Simulation summary

| compound | space group | system | functional | remark | ΔE relative to the I212121 configuration [meV per atom] |
|---|---|---|---|---|---|
| AlCuSTe | No. 25 | - | vdW-DF-cx | doubtful: it includes the strain energy of another functional's geometry | 8.769 |
| CMgSeSn | No. 38 | - | PBEsol | - | 32.08 |
| AgAlSTe | No. 9 | P1 order with 67% unlike pairs | LDA | doubtful: it includes the strain energy of another functional's geometry | -14.19 |
| AgInSeTe | No. 7 | P1 order with 50% unlike pairs | LDA | doubtful: it includes the strain energy of another functional's geometry | 4.155 |
| AgAsNP | No. 5 | C2 order with 50% unlike pairs | rMS-RPBEl | doubtful: it includes the strain energy of another functional's geometry | 88.75 |